{"formula": "Zr2Fe2Ni5", "sg": "C2/m", "case": "(11-1) surface", "xc": "r2SCAN meta-GGA", "surface energy [J/m2]": 2.30}
{"formula": "Y4HfN5", "sg": "I4/m", "case": "(001) surface", "xc": "r2SCAN meta-GGA", "surface energy [J/m2]": 1.18}
{"formula": "(100) PtBiSb surface", "sg": "P213, No. 198", "xc": "r2SCAN meta-GGA", "surface energy [J/m2]": 0.69}
{"formula": "Zn3SeS2", "sg": "Cc", "case": "(101) surface", "xc": "r²SCAN+rVV10", "surface energy [J/m2]": 0.64}